## Rb6HCl2F3 (#12)
r2SCAN+SOC results
r2SCAN E_g w/ SOC: 4.09 eV